Ba3HfRe2O9 (space group P4/mmm) was studied in r2SCAN, where its volume equals 14 Å3/atom. TlCuSb2Te4 (space group Cmc21) was studied in PBEsol, where its volume equals 30 Å3/atom. Li7Pr2C (space group C2/m) was studied in r2SCAN+rVV10, where its volume equals 23 Å3/atom. Fe2Se3 (space group Cmcm) was studied in r2SCAN, where its volume equals 26 Å3/atom. Within a learned potential, harmonic, on a structure that the potential relaxed and DFT didn't, Cs2FeF5 (space group P4/mmm) is found to have a frequency of the softest zone-centre optic mode with a machine-learning interatomic potential (negative when imaginary) of 54 1/cm, a highest zone-centre mode wavenumber from an ML force field neglecting LO/TO splitting of 505 1/cm, a lowest phonon frequency at cell-doubling wavevectors from a machine-learning potential (negative if imaginary) of 12 1/cm, a largest imaginary phonon frequency from a machine-learning potential (given as negative, 0 if none) of 0 1/cm, a highest phonon frequency from a machine-learned interatomic potential of 556 1/cm and an average vibrational frequency calculated with a machine-learned force field of 217 1/cm. Si2O3ClF (space group R3m) was studied in HSE06, where its calculated smallest valence-to-conduction band separation at the same k-point equals 7.59 eV. Within r2SCAN, K2CS3·2H2O (space group P1) is found to have a theoretical density of 1.78 g cm⁻³ and an E_coh of 3.63 eV atom⁻¹. Within r2SCAN+rVV10, CsYTe2 (space group R-3m) is found to have a total magnetic moment per atom of 0.0 μB/atom.